Computed values

With DD-PBE0 on HSE06 geometries, we obtain for Ge on Si's site next to Se on Si's site in diamond cubic Si (Fd-3m) (charge +1, spin 1/2, about C3v symmetry, nucleus: Si with 4 Si at 2.35 to 2.36 Å, 9.96 Å from the atom with the most spin, mean of 3 alike) (remark: probably depends on the cell's size; the isotropic part lacks core polarization) an isotropic ²⁹Si hyperfine parameter A_iso of -12.8 MHz and an A_dip(²⁹Si) (A∥ = A_iso + 2A_dip) of -0.38 MHz.
Calculations on a defect pair of a substitutional vanadium impurity at the Si site and a substitutional Cl impurity at the C site in 4H-SiC (4H polytype, charge +3, spin 1/2, on the quasi-cubic site of C and the quasi-cubic site of Si, about Cs symmetry, nucleus: Si with 4 C at 1.87 to 1.90 Å, 3.21 Å from the atom with the most spin, mean of 2 alike) with PBEsol on HSE06 geometries (remark: the isotropic part lacks core polarization) yield an isotropic ²⁹Si hyperfine parameter A_iso of -7.85 MHz and an A_dip(²⁹Si) (A∥ = A_iso + 2A_dip) of -0.52 MHz.